First-principles data

Task: estimate the DFT (r2SCAN) result for SiGe (F-43m) with Sb on 3.12% of the Si sites (7.3×10²⁰ cm⁻³) (ordered alloy, periodic array of neutral dopants, at the undoped r2SCAN lattice, no spin-orbit coupling) (remark: not checked against measurements).
Answer: rms electron–impurity matrix element times supercell volume at momentum transfer 0.57 Å⁻¹, 0.04 eV from the band edge 5 eV Å³

Task: estimate the TASK on r2SCAN geometries result for 4H-SiC:Sn (P63mc, [Sn] = 1.0×10²¹ cm⁻³, 2.08% of C sites) (periodic array of neutral dopants, site beside 4 Si (hexagonal), at the undoped r2SCAN lattice, site symmetry 3m, no spin-orbit coupling) (remark: not checked against measurements; another form is close in energy, and other methods may prefer it).
Answer: rms electron–impurity matrix element times supercell volume at momentum transfer 1.18 Å⁻¹, 0.00 eV from the band edge 68 eV Å³

Task: estimate the TASK on r2SCAN geometries result for Ia-3 In2O3 with 9.5×10²⁰ Ti atoms/cm³ occupying 3.12% of the In positions (periodic array of neutral dopants, site beside 6 O, at the undoped r2SCAN lattice, site symmetry 2, no spin-orbit coupling) (remark: not checked against measurements; another form is close in energy, and other methods may prefer it).
Answer: rms electron–impurity matrix element times supercell volume at momentum transfer 0.62 Å⁻¹, 1.21 eV from the band edge 45 eV Å³

Task: estimate the TASK on r2SCAN geometries result for Si3Ge (P-4m2) doped with arsenic to 2.5×10²⁰ cm⁻³ (0.694% of the silicon sites) (ordered alloy, periodic array of neutral dopants, site beside 2 Si and 2 Ge, at the undoped r2SCAN lattice, site symmetry mm2, no spin-orbit coupling) (remark: not checked against measurements; another form is close in energy, and other methods may prefer it).
Answer: rms electron–impurity matrix element times supercell volume at momentum transfer 0.38 Å⁻¹, 0.18 eV from the band edge 56 eV Å³